Simulation summary

ScTa2AlB4 [P6_3/mmc], (11-20)-oriented surface; r2SCAN meta-GGA; E_surf 3.03 J m⁻²
Mg4Ir7As6 [Im-3m], (110)-oriented surface; r2SCAN meta-GGA; E_surf 1.33 J m⁻²
Ta5HgBi2 [P4/mmm], (001) surface; r2SCAN meta-GGA; E_surf 0.15 J m⁻²
Cs2GeCl4 [Pnma], (012)-oriented surface; r²SCAN+rVV10; E_surf 0.25 J m⁻²
sodium potassium niobate (KNaNb2O6) [P4mm], (001)-oriented surface; r2SCAN meta-GGA; E_surf 0.69 J m⁻²
CaCu2S2 [P-3m1], (01-13)-oriented surface; r²SCAN+rVV10; E_surf 0.69 J m⁻²
Cs4(NH2)2S [P4/mbm], (201)-oriented surface; r²SCAN+rVV10; E_surf 0.06 J m⁻²
Rh12Pt2As7 [R-3], (11-20) surface; r2SCAN meta-GGA; E_surf 1.65 J m⁻²
TaNb [P4_2/mmc], (221)-oriented surface; r2SCAN meta-GGA; E_surf 2.53 J m⁻²
AgAu2Sc3O6 [C2/m], (13-1)-oriented surface; r2SCAN meta-GGA; E_surf 0.83 J m⁻²
Cs16Ag7Bi8RhCl48 [Fm-3m], (100)-oriented surface; r2SCAN meta-GGA; E_surf 0.22 J m⁻²
SbTeSe [C2/m], (40-1) surface; r²SCAN+rVV10; E_surf 0.31 J m⁻²
Na7Mg8CdOF23 [P1], (010)-oriented surface; r²SCAN+rVV10; E_surf 0.77 J m⁻²
Pd6Zn2B [Fm-3m], (211)-oriented surface; r2SCAN meta-GGA (remark: perhaps lowered by a distortion); E_surf 1.46 J m⁻²
Hf13N12Te12 [P2/m], (001)-oriented surface; r2SCAN meta-GGA; E_surf 0.35 J m⁻²
Y2C2Te [I41/amd], (110) surface; r²SCAN+rVV10; E_surf 0.72 J m⁻²
Ba4TiBi4 [C2/c], (201) surface; r²SCAN+rVV10; E_surf 0.52 J m⁻²
magnesium difluoride (MgF2) [Fd-3m], (311)-oriented surface; r²SCAN+rVV10; E_surf 0.34 J m⁻²
HfW6O12 [R-3], (10-10)-oriented surface; r2SCAN meta-GGA; E_surf 0.92 J m⁻²
ZrTaVCo3Sn2Bi [Cm], (31-2) surface, no spin; r2SCAN meta-GGA (remark: may be polar); E_surf 1.98 J m⁻²
AuCd-type MoPt, (011)-oriented surface; r2SCAN meta-GGA; E_surf 2.61 J m⁻²
T2-phase Ta5GeB2, (114)-oriented surface; r2SCAN meta-GGA; E_surf 2.99 J m⁻²
TaPtSi [Pnma], (001) surface; r2SCAN meta-GGA; E_surf 2.30 J m⁻²
KPtGa6 [P4/mmm], (111)-oriented surface; r²SCAN+rVV10; E_surf 1.07 J m⁻²
HgZn4BeTe6 [Cm], (100)-oriented surface; r²SCAN+rVV10; E_surf 0.37 J m⁻²
MgGa2SnN4 [P-421c], (101) surface; r2SCAN meta-GGA; E_surf 2.10 J m⁻²
Fe3AlTe2 [P6_3/mmc], (0001)-oriented surface; r2SCAN meta-GGA; E_surf 0.06 J m⁻²
Ba6Zn6ZrS14 [I4/mcm], (100)-oriented surface; r2SCAN meta-GGA; E_surf 0.61 J m⁻²
GeTe3 [P-3m1], (11-20)-oriented surface; r²SCAN+rVV10; E_surf 0.33 J m⁻²
CaCuSb [P63/mmc], (0001) surface; r2SCAN meta-GGA; E_surf 0.91 J m⁻²
Be6BCl3F12 [R3m], (21-31)-oriented surface; r2SCAN meta-GGA; E_surf 0.36 J m⁻²
RhPdAuIn2 [Cmmm], (100) surface; r²SCAN+rVV10; E_surf 1.38 J m⁻²